Relaxed structures from a DFT study of the etch step *PdF + *F → PdF2(g) (the Pd is an adatom, and takes F from the terrace) on Pd(111) with 3.8 F per nm² on its terrace

They can include metastable forms and reference structures, such as a clean host or a free molecule. Learned potentials proposed many of the starting structures, and made any amorphous part.

A slab (F5Pd65, net moment 29.1 μB), relaxed in r2SCAN+rVV10 with the first 32 atoms held:
70
Lattice="11.0037 0 0 -5.5019 9.5295 0 0 0 22.5" pbc="T T F"
Pd 0 1.589 6
Pd 2.751 1.589 6
Pd 5.503 1.589 6
Pd 8.254 1.589 6
Pd -1.375 3.971 6
Pd 1.375 3.971 6
Pd 4.127 3.971 6
Pd 6.878 3.971 6
Pd -2.751 6.354 6
Pd 0 6.354 6
Pd 2.751 6.354 6
Pd 5.503 6.354 6
Pd -4.127 8.736 6
Pd -1.376 8.736 6
Pd 1.375 8.736 6
Pd 4.127 8.736 6
Pd 1.375 0.794 8.246
Pd 4.127 0.794 8.246
Pd 6.878 0.794 8.246
Pd 9.629 0.794 8.246
Pd 0 3.177 8.246
Pd 2.751 3.177 8.246
Pd 5.503 3.177 8.246
Pd 8.254 3.177 8.246
Pd -1.375 5.559 8.246
Pd 1.375 5.559 8.246
Pd 4.127 5.559 8.246
Pd 6.878 5.559 8.246
Pd -2.751 7.942 8.246
Pd 0 7.942 8.246
Pd 2.751 7.942 8.246
Pd 5.503 7.942 8.246
Pd 0.002 4.777 10.449
Pd 2.755 4.784 10.444
Pd 5.509 4.775 10.448
Pd 2.755 0.004 10.468
Pd 5.517 0.001 10.461
Pd 8.257 0.004 10.465
Pd 10.996 0.001 10.461
Pd -1.383 2.396 10.524
Pd 1.368 2.358 10.488
Pd 4.141 2.357 10.488
Pd 6.891 2.395 10.524
Pd -2.747 4.775 10.461
Pd -4.12 7.151 10.477
Pd -1.377 7.151 10.482
Pd 1.385 7.156 10.57
Pd 4.125 7.154 10.571
Pd 1.357 3.981 12.629
Pd 4.16 3.98 12.627
Pd 0.089 1.606 12.744
Pd 5.428 1.607 12.747
Pd 8.261 1.626 12.736
Pd -1.36 3.95 12.711
Pd 6.877 3.95 12.71
Pd -2.742 6.434 12.715
Pd 0.04 6.378 12.737
Pd 5.472 6.377 12.731
Pd 1.371 8.697 12.737
Pd 4.141 8.694 12.736
Pd -4.103 8.774 12.701
Pd -1.385 8.775 12.703
Pd 2.759 1.618 12.794
Pd 2.755 6.318 12.876
F 6.743 0.723 14.251
F 9.802 0.712 14.252
F -1.167 5.446 14.263
F 6.714 5.483 14.25
Pd 2.762 3.589 14.716
F 2.754 5.674 14.912

A slab (F5Pd65, net moment 29.3 μB), relaxed in r2SCAN+rVV10 with the first 32 atoms held:
70
Lattice="11.0037 0 0 -5.5019 9.5295 0 0 0 22.5" pbc="T T F"
Pd 0 1.589 6
Pd 2.751 1.589 6
Pd 5.503 1.589 6
Pd 8.254 1.589 6
Pd -1.375 3.971 6
Pd 1.375 3.971 6
Pd 4.127 3.971 6
Pd 6.878 3.971 6
Pd -2.751 6.354 6
Pd 0 6.354 6
Pd 2.751 6.354 6
Pd 5.503 6.354 6
Pd -4.127 8.736 6
Pd -1.376 8.736 6
Pd 1.375 8.736 6
Pd 4.127 8.736 6
Pd 1.375 0.794 8.246
Pd 4.127 0.794 8.246
Pd 6.878 0.794 8.246
Pd 9.629 0.794 8.246
Pd 0 3.177 8.246
Pd 2.751 3.177 8.246
Pd 5.503 3.177 8.246
Pd 8.254 3.177 8.246
Pd -1.375 5.559 8.246
Pd 1.375 5.559 8.246
Pd 4.127 5.559 8.246
Pd 6.878 5.559 8.246
Pd -2.751 7.942 8.246
Pd 0 7.942 8.246
Pd 2.751 7.942 8.246
Pd 5.503 7.942 8.246
Pd -0.001 4.774 10.445
Pd 2.754 4.778 10.446
Pd 5.515 0 10.456
Pd -1.376 2.401 10.493
Pd 1.366 2.353 10.484
Pd 4.134 2.364 10.472
Pd 6.884 2.395 10.547
Pd -2.751 4.773 10.46
Pd 5.508 4.773 10.452
Pd -4.118 7.147 10.485
Pd -1.379 7.157 10.484
Pd -2.742 9.525 10.486
Pd 2.751 9.528 10.47
Pd 5.493 9.527 10.461
Pd 1.391 7.143 10.55
Pd 4.128 7.153 10.567
Pd 1.345 3.972 12.629
Pd 4.164 3.966 12.626
Pd 0.056 1.602 12.74
Pd 8.215 1.6 12.723
Pd -1.378 3.934 12.697
Pd 6.869 3.944 12.729
Pd -2.755 6.432 12.714
Pd 0.049 6.37 12.707
Pd 5.465 6.376 12.737
Pd 1.376 8.726 12.738
Pd 4.126 8.695 12.738
Pd -4.125 8.775 12.702
Pd -1.398 8.778 12.737
Pd 2.748 1.622 12.783
Pd 5.466 1.594 12.767
Pd 2.753 6.314 12.864
F 9.598 0.767 14.24
F -1.256 5.508 14.222
F 5.595 0.023 14.339
F 6.654 5.438 14.269
Pd 2.757 3.591 14.71
F 2.758 5.675 14.901

A slab (F5Pd65, net moment 29.3 μB), relaxed in r2SCAN+rVV10 with the first 32 atoms held:
70
Lattice="11.0037 0 0 -5.5019 9.5295 0 0 0 22.5" pbc="T T F"
Pd 0 1.589 6
Pd 2.751 1.589 6
Pd 5.503 1.589 6
Pd 8.254 1.589 6
Pd -1.375 3.971 6
Pd 1.375 3.971 6
Pd 4.127 3.971 6
Pd 6.878 3.971 6
Pd -2.751 6.354 6
Pd 0 6.354 6
Pd 2.751 6.354 6
Pd 5.503 6.354 6
Pd -4.127 8.736 6
Pd -1.376 8.736 6
Pd 1.375 8.736 6
Pd 4.127 8.736 6
Pd 1.375 0.794 8.246
Pd 4.127 0.794 8.246
Pd 6.878 0.794 8.246
Pd 9.629 0.794 8.246
Pd 0 3.177 8.246
Pd 2.751 3.177 8.246
Pd 5.503 3.177 8.246
Pd 8.254 3.177 8.246
Pd -1.375 5.559 8.246
Pd 1.375 5.559 8.246
Pd 4.127 5.559 8.246
Pd 6.878 5.559 8.246
Pd -2.751 7.942 8.246
Pd 0 7.942 8.246
Pd 2.751 7.942 8.246
Pd 5.503 7.942 8.246
Pd 8.233 0.005 10.53
Pd -1.358 2.367 10.488
Pd 1.382 2.368 10.456
Pd 4.109 2.361 10.493
Pd 6.882 2.391 10.479
Pd -2.749 4.767 10.455
Pd -0.024 4.776 10.516
Pd 2.751 4.768 10.451
Pd 5.523 4.759 10.469
Pd -1.388 7.142 10.492
Pd 1.391 7.136 10.488
Pd 4.122 7.123 10.53
Pd -4.134 7.17 10.481
Pd -2.734 9.528 10.502
Pd 0.008 9.52 10.457
Pd 5.494 9.521 10.455
Pd 1.354 3.967 12.65
Pd 8.261 1.527 12.743
Pd -0.023 1.598 12.707
Pd 5.521 1.581 12.708
Pd 6.849 3.943 12.71
Pd -1.345 3.988 12.726
Pd 4.181 3.991 12.652
Pd 0.015 6.315 12.732
Pd -2.712 6.383 12.701
Pd 5.465 6.386 12.727
Pd -4.134 8.723 12.713
Pd 1.424 8.744 12.739
Pd 4.136 8.726 12.719
Pd -1.399 8.789 12.712
Pd 2.813 1.654 12.801
Pd 2.759 6.329 12.819
F 6.884 5.754 14.247
F 0.023 7.944 14.232
F 1.404 0.849 14.292
F 8.433 3.059 14.261
Pd 2.759 3.685 14.751
F 2.724 5.755 14.894

A slab (F3Pd64, net moment 27.5 μB), relaxed in r2SCAN+rVV10 with the first 32 atoms held:
67
Lattice="11.0037 0 0 -5.5019 9.5295 0 0 0 22.5" pbc="T T F"
Pd 0 1.589 6
Pd 2.751 1.589 6
Pd 5.503 1.589 6
Pd 8.254 1.589 6
Pd -1.375 3.971 6
Pd 1.375 3.971 6
Pd 4.127 3.971 6
Pd 6.878 3.971 6
Pd -2.751 6.354 6
Pd 0 6.354 6
Pd 2.751 6.354 6
Pd 5.503 6.354 6
Pd -4.127 8.736 6
Pd -1.376 8.736 6
Pd 1.375 8.736 6
Pd 4.127 8.736 6
Pd 1.375 0.794 8.246
Pd 4.127 0.794 8.246
Pd 6.878 0.794 8.246
Pd 9.629 0.794 8.246
Pd 0 3.177 8.246
Pd 2.751 3.177 8.246
Pd 5.503 3.177 8.246
Pd 8.254 3.177 8.246
Pd -1.375 5.559 8.246
Pd 1.375 5.559 8.246
Pd 4.127 5.559 8.246
Pd 6.878 5.559 8.246
Pd -2.751 7.942 8.246
Pd 0 7.942 8.246
Pd 2.751 7.942 8.246
Pd 5.503 7.942 8.246
Pd 8.232 0.008 10.529
Pd 11.001 -0.001 10.458
Pd 1.376 2.383 10.461
Pd 4.125 2.382 10.461
Pd 6.879 2.396 10.486
Pd 9.626 2.381 10.46
Pd -0.018 4.773 10.534
Pd 2.747 4.764 10.458
Pd 5.514 4.758 10.485
Pd 8.252 4.761 10.471
Pd -1.392 7.137 10.5
Pd 1.372 7.145 10.458
Pd 4.142 7.138 10.495
Pd 6.876 7.146 10.462
Pd -2.735 9.523 10.498
Pd -0.002 9.524 10.461
Pd 8.276 1.528 12.736
Pd 0.027 1.579 12.704
Pd 2.738 1.604 12.724
Pd 5.478 1.582 12.697
Pd 1.411 3.95 12.725
Pd 6.82 3.935 12.726
Pd -1.313 3.968 12.735
Pd 4.1 3.964 12.707
Pd 0.027 6.305 12.737
Pd 2.748 6.341 12.704
Pd -2.718 6.387 12.708
Pd 5.443 6.393 12.728
Pd 1.419 8.749 12.732
Pd 4.145 8.735 12.724
Pd -4.143 8.762 12.708
Pd -1.421 8.787 12.732
F 6.861 5.734 14.238
F 0.033 7.934 14.238
F 8.453 3.048 14.256

A slab (F3Pd64, net moment 27.8 μB), relaxed in r2SCAN+rVV10 with the first 32 atoms held:
67
Lattice="11.0037 0 0 -5.5019 9.5295 0 0 0 22.5" pbc="T T F"
Pd 0 1.589 6
Pd 2.751 1.589 6
Pd 5.503 1.589 6
Pd 8.254 1.589 6
Pd -1.375 3.971 6
Pd 1.375 3.971 6
Pd 4.127 3.971 6
Pd 6.878 3.971 6
Pd -2.751 6.354 6
Pd 0 6.354 6
Pd 2.751 6.354 6
Pd 5.503 6.354 6
Pd -4.127 8.736 6
Pd -1.376 8.736 6
Pd 1.375 8.736 6
Pd 4.127 8.736 6
Pd 1.375 0.794 8.246
Pd 4.127 0.794 8.246
Pd 6.878 0.794 8.246
Pd 9.629 0.794 8.246
Pd 0 3.177 8.246
Pd 2.751 3.177 8.246
Pd 5.503 3.177 8.246
Pd 8.254 3.177 8.246
Pd -1.375 5.559 8.246
Pd 1.375 5.559 8.246
Pd 4.127 5.559 8.246
Pd 6.878 5.559 8.246
Pd -2.751 7.942 8.246
Pd 0 7.942 8.246
Pd 2.751 7.942 8.246
Pd 5.503 7.942 8.246
Pd 0.018 0.01 10.536
Pd 5.486 0.01 10.535
Pd -1.373 2.384 10.46
Pd 1.374 2.384 10.465
Pd 4.132 2.384 10.464
Pd 6.878 2.383 10.461
Pd 2.752 4.745 10.535
Pd 0.001 4.763 10.46
Pd 5.504 4.763 10.46
Pd -4.123 7.147 10.461
Pd -1.376 7.147 10.461
Pd 1.38 7.149 10.458
Pd 4.126 7.148 10.459
Pd -2.749 9.525 10.464
Pd 2.753 9.526 10.458
Pd -2.75 4.765 10.568
Pd -0.01 1.539 12.736
Pd 5.516 1.54 12.738
Pd 2.753 1.588 12.68
Pd 8.255 1.565 12.689
Pd -1.397 3.984 12.74
Pd 1.413 4.005 12.736
Pd 4.092 4.006 12.736
Pd 6.903 3.984 12.74
Pd -2.749 6.325 12.74
Pd 0.022 6.364 12.689
Pd 2.753 6.385 12.729
Pd 5.484 6.364 12.691
Pd -4.173 8.748 12.736
Pd -1.325 8.749 12.737
Pd 1.405 8.719 12.728
Pd 4.1 8.719 12.729
F -0.004 3.18 14.247
F 5.515 3.18 14.247
F -2.745 7.931 14.247

A slab (F3Pd64, net moment 27.6 μB), relaxed in r2SCAN+rVV10 with the first 32 atoms held:
67
Lattice="11.0037 0 0 -5.5019 9.5295 0 0 0 22.5" pbc="T T F"
Pd 0 1.589 6
Pd 2.751 1.589 6
Pd 5.503 1.589 6
Pd 8.254 1.589 6
Pd -1.375 3.971 6
Pd 1.375 3.971 6
Pd 4.127 3.971 6
Pd 6.878 3.971 6
Pd -2.751 6.354 6
Pd 0 6.354 6
Pd 2.751 6.354 6
Pd 5.503 6.354 6
Pd -4.127 8.736 6
Pd -1.376 8.736 6
Pd 1.375 8.736 6
Pd 4.127 8.736 6
Pd 1.375 0.794 8.246
Pd 4.127 0.794 8.246
Pd 6.878 0.794 8.246
Pd 9.629 0.794 8.246
Pd 0 3.177 8.246
Pd 2.751 3.177 8.246
Pd 5.503 3.177 8.246
Pd 8.254 3.177 8.246
Pd -1.375 5.559 8.246
Pd 1.375 5.559 8.246
Pd 4.127 5.559 8.246
Pd 6.878 5.559 8.246
Pd -2.751 7.942 8.246
Pd 0 7.942 8.246
Pd 2.751 7.942 8.246
Pd 5.503 7.942 8.246
Pd 8.234 0.01 10.532
Pd -1.357 2.372 10.494
Pd 1.379 2.383 10.458
Pd 4.11 2.376 10.495
Pd 6.883 2.383 10.459
Pd -2.748 4.761 10.459
Pd -0.017 4.777 10.532
Pd 2.753 4.764 10.457
Pd 5.52 4.755 10.497
Pd -1.372 7.147 10.463
Pd 1.376 7.148 10.463
Pd 4.129 7.147 10.457
Pd -4.129 7.166 10.496
Pd -5.5 9.528 10.459
Pd -2.735 9.521 10.499
Pd 0.003 9.528 10.463
Pd 8.248 1.543 12.736
Pd -0.028 1.605 12.704
Pd 2.798 1.634 12.732
Pd 5.512 1.602 12.695
Pd -1.338 3.999 12.736
Pd 1.412 3.972 12.711
Pd 4.122 3.994 12.726
Pd 6.822 4.003 12.726
Pd -2.757 6.338 12.695
Pd 0.017 6.309 12.736
Pd 2.768 6.344 12.705
Pd 5.48 6.346 12.727
Pd -4.142 8.673 12.732
Pd 1.423 8.744 12.736
Pd 4.144 8.704 12.712
Pd -1.413 8.758 12.71
F 1.376 0.794 14.233
F 8.262 3.172 14.237
F 0.022 7.929 14.24

A slab (F5Pd65, net moment 28.8 μB), relaxed in r2SCAN+rVV10 with the first 32 atoms held:
70
Lattice="11.0037 0 0 -5.5019 9.5295 0 0 0 22.5" pbc="T T F"
Pd 0 1.589 6
Pd 2.751 1.589 6
Pd 5.503 1.589 6
Pd 8.254 1.589 6
Pd -1.375 3.971 6
Pd 1.375 3.971 6
Pd 4.127 3.971 6
Pd 6.878 3.971 6
Pd -2.751 6.354 6
Pd 0 6.354 6
Pd 2.751 6.354 6
Pd 5.503 6.354 6
Pd -4.127 8.736 6
Pd -1.376 8.736 6
Pd 1.375 8.736 6
Pd 4.127 8.736 6
Pd 1.375 0.794 8.246
Pd 4.127 0.794 8.246
Pd 6.878 0.794 8.246
Pd 9.629 0.794 8.246
Pd 0 3.177 8.246
Pd 2.751 3.177 8.246
Pd 5.503 3.177 8.246
Pd 8.254 3.177 8.246
Pd -1.375 5.559 8.246
Pd 1.375 5.559 8.246
Pd 4.127 5.559 8.246
Pd 6.878 5.559 8.246
Pd -2.751 7.942 8.246
Pd 0 7.942 8.246
Pd 2.751 7.942 8.246
Pd 5.503 7.942 8.246
Pd 0.001 0.001 10.46
Pd 2.761 0.001 10.455
Pd 5.505 0.005 10.457
Pd 8.257 0.002 10.458
Pd -1.374 2.379 10.459
Pd 1.375 2.365 10.533
Pd 4.131 2.389 10.477
Pd 0.001 4.772 10.468
Pd 2.757 4.763 10.46
Pd 5.5 4.759 10.478
Pd 8.251 4.761 10.458
Pd -4.12 7.14 10.455
Pd 1.372 7.144 10.468
Pd 4.142 7.158 10.534
Pd 6.881 2.382 10.568
Pd -1.377 7.15 10.556
Pd 0.037 1.608 12.732
Pd 2.721 1.598 12.731
Pd 5.537 1.593 12.742
Pd 8.235 1.599 12.741
Pd 6.894 3.94 12.743
Pd -1.358 3.969 12.687
Pd 1.375 3.954 12.707
Pd 4.135 3.97 12.736
Pd -2.706 6.365 12.73
Pd 2.767 6.367 12.708
Pd 5.48 6.38 12.732
Pd -4.118 8.733 12.673
Pd -1.364 8.692 12.729
Pd 1.386 8.725 12.687
Pd 4.129 8.699 12.734
Pd 0.013 6.348 12.784
F 4.149 0.777 14.24
F 6.902 5.551 14.24
F 9.639 0.797 14.253
F 3.776 4.173 14.853
Pd 2.062 5.165 14.876
F 0.346 6.153 14.904

A slab (F5Pd65, net moment 28.7 μB), relaxed in r2SCAN+rVV10 with the first 32 atoms held:
70
Lattice="11.0037 0 0 -5.5019 9.5295 0 0 0 22.5" pbc="T T F"
Pd 0 1.589 6
Pd 2.751 1.589 6
Pd 5.503 1.589 6
Pd 8.254 1.589 6
Pd -1.375 3.971 6
Pd 1.375 3.971 6
Pd 4.127 3.971 6
Pd 6.878 3.971 6
Pd -2.751 6.354 6
Pd 0 6.354 6
Pd 2.751 6.354 6
Pd 5.503 6.354 6
Pd -4.127 8.736 6
Pd -1.376 8.736 6
Pd 1.375 8.736 6
Pd 4.127 8.736 6
Pd 1.375 0.794 8.246
Pd 4.127 0.794 8.246
Pd 6.878 0.794 8.246
Pd 9.629 0.794 8.246
Pd 0 3.177 8.246
Pd 2.751 3.177 8.246
Pd 5.503 3.177 8.246
Pd 8.254 3.177 8.246
Pd -1.375 5.559 8.246
Pd 1.375 5.559 8.246
Pd 4.127 5.559 8.246
Pd 6.878 5.559 8.246
Pd -2.751 7.942 8.246
Pd 0 7.942 8.246
Pd 2.751 7.942 8.246
Pd 5.503 7.942 8.246
Pd 0.004 0.003 10.458
Pd 2.757 0.003 10.454
Pd 5.504 0.008 10.456
Pd 8.252 0.001 10.455
Pd 1.375 2.388 10.466
Pd 6.879 2.401 10.492
Pd 9.63 2.359 10.531
Pd -2.75 4.762 10.455
Pd -0.001 4.772 10.465
Pd 2.758 4.763 10.458
Pd 5.496 4.76 10.477
Pd -1.378 7.128 10.517
Pd 4.14 7.135 10.499
Pd -4.123 7.164 10.488
Pd 1.367 7.168 10.501
Pd 4.129 2.374 10.552
Pd -0.029 1.608 12.738
Pd 2.782 1.597 12.728
Pd 5.471 1.594 12.737
Pd 8.298 1.601 12.736
Pd 1.368 3.944 12.68
Pd 6.891 3.93 12.705
Pd -1.361 3.989 12.709
Pd -2.698 6.367 12.722
Pd 2.77 6.37 12.704
Pd 5.462 6.379 12.73
Pd -4.121 8.692 12.703
Pd -1.363 8.742 12.693
Pd 1.384 8.687 12.715
Pd 4.126 8.747 12.691
Pd 4.128 3.98 12.768
Pd 0 6.352 12.776
F 1.379 0.804 14.245
F 6.892 0.803 14.242
F 6.893 5.555 14.224
F 3.762 4.217 14.87
Pd 2.026 5.17 14.869
F 0.292 6.128 14.894

A slab (F5Pd65, net moment 28.6 μB), relaxed in r2SCAN+rVV10 with the first 32 atoms held:
70
Lattice="11.0037 0 0 -5.5019 9.5295 0 0 0 22.5" pbc="T T F"
Pd 0 1.589 6
Pd 2.751 1.589 6
Pd 5.503 1.589 6
Pd 8.254 1.589 6
Pd -1.375 3.971 6
Pd 1.375 3.971 6
Pd 4.127 3.971 6
Pd 6.878 3.971 6
Pd -2.751 6.354 6
Pd 0 6.354 6
Pd 2.751 6.354 6
Pd 5.503 6.354 6
Pd -4.127 8.736 6
Pd -1.376 8.736 6
Pd 1.375 8.736 6
Pd 4.127 8.736 6
Pd 1.375 0.794 8.246
Pd 4.127 0.794 8.246
Pd 6.878 0.794 8.246
Pd 9.629 0.794 8.246
Pd 0 3.177 8.246
Pd 2.751 3.177 8.246
Pd 5.503 3.177 8.246
Pd 8.254 3.177 8.246
Pd -1.375 5.559 8.246
Pd 1.375 5.559 8.246
Pd 4.127 5.559 8.246
Pd 6.878 5.559 8.246
Pd -2.751 7.942 8.246
Pd 0 7.942 8.246
Pd 2.751 7.942 8.246
Pd 5.503 7.942 8.246
Pd 5.5 0.005 10.456
Pd -1.375 2.381 10.457
Pd 1.374 2.365 10.53
Pd 4.128 2.39 10.476
Pd 6.877 2.362 10.53
Pd -0.002 4.771 10.468
Pd 2.755 4.758 10.458
Pd 5.494 4.775 10.514
Pd 8.25 4.76 10.455
Pd 1.37 7.145 10.471
Pd 6.88 7.14 10.453
Pd -1.358 7.158 10.52
Pd 4.121 7.159 10.485
Pd -5.502 9.528 10.465
Pd -2.763 9.518 10.491
Pd 2.764 9.526 10.485
Pd 0.028 1.625 12.73
Pd 2.727 1.612 12.732
Pd 5.549 1.612 12.732
Pd 8.222 1.636 12.737
Pd -1.373 3.987 12.7
Pd 1.373 3.964 12.7
Pd 6.902 3.987 12.726
Pd -2.739 6.327 12.708
Pd 5.531 6.298 12.72
Pd 2.77 6.363 12.69
Pd -4.076 8.742 12.7
Pd -1.352 8.681 12.723
Pd 1.369 8.731 12.693
Pd 4.083 8.717 12.722
Pd 4.145 3.97 12.761
Pd -0.007 6.344 12.775
F 4.152 0.804 14.228
F 5.653 7.857 14.239
F 9.623 1.057 14.268
F 3.756 4.176 14.868
Pd 2.044 5.172 14.872
F 0.324 6.153 14.895
